At the r2SCAN meta-GGA level, Mg₆AlGe (P4/mmm, #123) shows an average volume per atom of 20 Å³/atom.
According to HSEsol, NiV (Pm3̄m, #221) has an average volume per atom of 12 Å³/atom.
At the CHGNet 0.3.0 (machine-learned potential) level, Ga4Sb3P (P-43m) (-4.5% uniaxial strain along [111]) shows an average volume per atom of 27 Å³/atom.
According to BEEF-vdW, Rh3Zn (Pmmm) has an average volume per atom of 14 Å³/atom.
According to HSEsol, Ba2AuCu (R3m) has an average volume per atom of 37 Å³/atom.
According to PET-MAD-S 1.6 (machine-learned potential), Cs₂Pt₃Te₄ (Fmmm, #69) has an average volume per atom of 35 Å³/atom.
According to DFT-LDA, Ta₂Cu (Fmmm, #69) has an average volume per atom of 15 Å³/atom.
At the r2SCAN+SOC level, Nb6RuSn (Pm-3) shows an average volume per atom of 18 Å³/atom.
At the HSE12s level, MgCd₃S₂Te₂ (P3m1, #156) shows an average volume per atom of 30 Å³/atom.
According to DFT (PBEsol), Y₄HfZrN₆ (C2/m, #12) (-3.6% biaxial strain in the (001) plane) has an average volume per atom of 13 Å³/atom.
At the r2SCAN+rVV10+SOC level, Cu₂Au₂Ag (C2/c, #15) shows an average volume per atom of 15 Å³/atom.
According to DFT (PBEsol), Al3BP3Sb (Amm2) has an average volume per atom of 20 Å³/atom.
At the AM05 level, Pd₄AgAl₅ (P4/mmm, #123) shows an average volume per atom of 14 Å³/atom.
According to r2SCAN meta-GGA, ZrVCoSi₂ (I4̄m2, #119) has an average volume per atom of 15 Å³/atom.
At the r2SCAN+D3(BJ)-ATM level, ZrVBr₆ (P3̄1m, #162) (at 3 GPa) shows an average volume per atom of 26 Å³/atom.
According to optB88-vdW, CdAt₂ (R3̄m, #166) (at 2 GPa) has an average volume per atom of 37 Å³/atom.